Sc in place of Al, Ga or In at the interface of In0.5Al0.5P on In0.5Ga0.5P(001), 1.55×10¹⁴ per cm² by DFT (r2SCAN) → dopant energy at the interface relative to that in bulk In₀.₅Ga₀.₅P -0.01 eV, dopant energy at the interface relative to that in bulk In₀.₅Al₀.₅P -0.03 eV, dopant energy in bulk In₀.₅Al₀.₅P relative to bulk In₀.₅Ga₀.₅P 0.02 eV, change in the band discontinuities ΔEv and ΔEc (In₀.₅Al₀.₅P minus In₀.₅Ga₀.₅P) 0.02 eV
AgNbO₃–Ba₀.₅Ca₀.₅TiO₃ heterointerface, coherently strained to (001)-oriented AgNbO₃ by a dielectric-dependent hybrid with spin–orbit coupling (remark: this method failed a lab check: barrier for electrons) → band offset CBM(Ba₀.₅Ca₀.₅TiO₃) − CBM(AgNbO₃) 0.570 eV
V3Si on Si(111), with segregated S by DFT (r2SCAN) → interface energy 0.32 J m-2
Si in place of Ga or In at the interface of In0.5Ga0.5As on InP(001), 1.43×10¹⁴ per cm² by hybrid DFT (HSE06) (remark: another sort of site lies lower) → relative energy when substituting for In in the first InP atomic layer (main interface site = 0) 0.00 eV, relative energy (In site in bulk-like In₀.₅Ga₀.₅As vs. main interface site) -0.03 eV
AcH₂(110)/CuTe(001) interface by r²SCAN+rVV10 → work per unit area to separate the interface into two free surfaces 1.10 J m-2, shortest nearest-neighbor distance across the interface 3.09 Å, contact potential difference (CPD) -2.76 eV
TmIn₃(110)/Bi₂Sn₂O₇(110) interface by r²SCAN+rVV10 → shortest nearest-neighbor distance across the interface 2.02 Å, potential step due to the interface dipole -0.64 eV
Ni₃Sn₄(001)/TiGa₃(001) interface by r²SCAN+rVV10 → work per unit area to separate the interface into two free surfaces 2.45 J m-2, shortest nearest-neighbor distance across the interface 2.36 Å, contact potential difference (CPD) 0.10 eV
BaAg₅(0001)/Sr₄As₂O(001) interface by r²SCAN+rVV10 (remark: this method failed a lab check: work of separation) → work per unit area to separate the interface into two free surfaces 1.00 J m-2